DFT results

crystal  system  theory  remark  ⁹⁹Tc nuclear quadrupole coupling constant (NQCC), eQV_zz/h [MHz]
monoclinic hafnia  technetium dopant on a hafnium site, charge -2, spin 1/2, about C1 symmetry, nucleus: Tc with 6 O at 2.07 to 2.33 Å, part of the defect and with the most spin  r²SCAN on HSE06 geometries  not checked against measurements; the sign means little, as η is near 1  23.0